First-principles data

With PBEsol, we obtain for the lead tin sulfide Pb3SnS4 (space group R-3m) (+1.2% biaxial strain in the (0001) plane) (remark: without LO-TO splitting) a top zone-centre optical mode of 230 1/cm.

With r2SCAN, we obtain for the lead cadmium sulfide PbCd3S4 (space group Cm) (+3% biaxial strain in the (100) plane) (remark: without LO-TO splitting) a top zone-centre optical mode of 296 1/cm.

Calculations on WMo2Cr intermetallic (space group F-43m) (-0.75% biaxial strain in the (001) plane) with MACE-MPA-0 (machine-learned potential) (remark: without LO-TO splitting) yield a top zone-centre optical mode of 256 1/cm.

With PBEsol, we obtain for the titanium zinc nitride Ti3ZnN (space group P6_3/mmc) (remark: without LO-TO splitting) a top zone-centre optical mode of 823 1/cm.

Calculations on MgCdInBi intermetallic (space group Pmmm) (-2.4% uniaxial strain along [001], other dimensions held) with vdW-DF-C09 (remark: doubtful: the differences between the cells may be largely numerical noise or rounding; without LO-TO splitting) yield a top zone-centre optical mode of 197 1/cm.

With SevenNet-0 (machine-learned potential), we obtain for TiWIrAl3 intermetallic (space group Amm2) (remark: without LO-TO splitting) a top zone-centre optical mode of 296 1/cm.

Calculations on Zr2CuSn intermetallic (space group P4/mmm) with HSE06 (remark: without LO-TO splitting) yield a top zone-centre optical mode of 247 1/cm.

Calculations on Cu5In (space group C2/m) (+3% biaxial strain in the (001) plane) with PBEsol (remark: without LO-TO splitting) yield a top zone-centre optical mode of 239 1/cm.

Calculations on CuPdAg4 (space group C2/m) with r2SCAN (remark: without LO-TO splitting) yield a top zone-centre optical mode of 195 1/cm.

With HISS, we obtain for AlIn3P2AsSb (space group P1) (+2% uniaxial strain along [010]) (remark: without LO-TO splitting) a top zone-centre optical mode of 414 1/cm.

With PET-OMat-S (machine-learned potential), we obtain for the calcium copper manganese germanide CaCuMnGe2 (space group I-4m2) (remark: without LO-TO splitting) a top zone-centre optical mode of 240 1/cm.

With r2SCAN, we obtain for VFe2Ni intermetallic (space group P4/mmm) (at 2.5 GPa) (remark: doubtful; without LO-TO splitting) a top zone-centre optical mode of 313 1/cm.

Calculations on Mg2GeSe4 (space group Fd-3m) (at 1.5 GPa) with r2SCAN (remark: without LO-TO splitting) yield a top zone-centre optical mode of 330 1/cm.

With HSE06, we obtain for the zinc zirconium oxide Zn2Zr3O8 (space group C2/m) (remark: without LO-TO splitting) a top zone-centre optical mode of 676 1/cm.

Calculations on Mg2Pd2Al intermetallic (space group Immm) with HSEsol (remark: without LO-TO splitting) yield a top zone-centre optical mode of 382 1/cm.

With PBEsol, we obtain for CePdBi intermetallic (space group P6_3/mmc) (remark: without LO-TO splitting) a top zone-centre optical mode of 166 1/cm.